Simulation summary

formula; space group; system; functional; result
wurtzite CdSe; P6_3mc; (0001)-plane biaxial strain: +1.6%, cell clamped out of plane; GGA-PBEsol; "strain-induced change in total energy 4.408 meV per atom; average of the two in-plane principal stresses (tension taken as positive) 1.758 GPa"
Gd2Sn2O7; Fd-3m; (001)-plane biaxial strain: -4.5%, cell clamped out of plane; rigid-ion Morse (force field); "strain-induced change in total energy 69.27 meV per atom; average of the two in-plane principal stresses (tension taken as positive) -20.46 GPa"
rock-salt RbH; Fm-3m; +0.75% biaxial strain in the (001) plane; PET-MAD-S 1.6 (machine-learned potential); "strain-induced change in total energy 0.333 meV per atom; average of the two in-plane principal stresses (tension taken as positive) 0.254 GPa"
W2MoO9; P-3m1; +1.5% uniaxial strain along [0001]; SevenNet-l3i5 (machine-learned potential); "strain-induced change in total energy 1.617 meV per atom; stress along the uniaxial loading direction (positive for tension) 2.438 GPa"